DFT results

- Co2NiS4 [Fd-3m], -3% [001] uniaxial strain: GGA-PBEsol density 5.263 g/cm³, average nearest-neighbor distance ⟨d_NN⟩ 2.149 Å, shortest Co–X distance (X in the first shell) 2.199 Å, first-shell Co bond distance (max.) 2.219 Å, mean transverse normal strain 0.986 %
- AlGaTi4C2 [P-6m2]: GGA-PBEsol calculated bandgap energy 0.00 eV
- Hg2MnLu [P4/mmm], (100) plane strained biaxially by -2%: MACE-MPA-0 (machine-learned potential) volume 21.0 A^3/atom
- wurtzite MgO [P6_3mc], -0.8% [1-100] uniaxial strain: GGA-PBEsol a 3.282 Å, lattice constant c 5.045 Å, density 2.831 g/cm³, average nearest-neighbor distance ⟨d_NN⟩ 1.972 Å, shortest O–X distance (X in the first shell) 1.972 Å, first-shell O bond distance (max.) 1.991 Å [experiment: unstrained MgO (periclase, Fm-3m): density = 3.58 g/cm³ (298 K)]
- WSe3 [Imma]: PET-OMAD-S (machine-learned potential) (remark: without LO-TO splitting) ω_max(Γ) 295 cm-1
- GaFe3Mn3Si [R3m], +0.5% [0001] uniaxial strain: GGA-PBE (remark: doubtful) a 4.021 Å, lattice constant c 19.98 Å, density 7.661 g/cm³, average nearest-neighbor distance ⟨d_NN⟩ 2.423 Å, shortest Fe–X distance (X in the first shell) 2.379 Å, first-shell Fe bond distance (max.) 2.882 Å
- CrTaN2 [P3m1]: PET-OMat-S (machine-learned potential) ΔE_f -0.66 eV atom⁻¹
- AlRuNbTi [F-43m], P = 7.5 GPa: GGA-PBE volume 15.3 A^3/atom
- SiO2 [P6_222], P = 6 GPa: GGA-PBEsol H − H(I4/mmm) -142.4 meV atom⁻¹
- MoNb3Ti2N6 [Cm]: WC DOS within ~0.4 eV of E_F 0.431 states/eV per atom
- SiCl3 [C2/m], +6.75% [010]/[100] shear strain: r2SCAN+rVV10 calculated smallest valence-to-conduction band gap at the same k-point 5.447 eV
- ZnMg7O8 [Cmmm], -2.25% [100] uniaxial strain: LDA volume 8.9 A^3/atom